Simulation summary

| Formula | System | Theory | Shortest Ru(adsorbate)–Ru(surface) bond length [Å] | Nearest-neighbour C_ads–Ru_surf distance [Å] | Largest Ru-C bond length inside the adsorbate [Å] | Internal Ru-H bond length of the adsorbate [Å] | Internal C-H bond length of the adsorbate [Å] | Longest intra-adsorbate C-C bond length [Å] |
|---|---|---|---|---|---|---|---|---|
| Ru(cyclo[C(C(CH3)2)CHCHC(CH3)CHCH])(tmm) adsorbed on Ru(0001) | tmm: trimethylenemethane | rev-vdW-DF2 | 2.35 | 2.17 | 2.25 | 1.88 | 1.17 | 1.53 |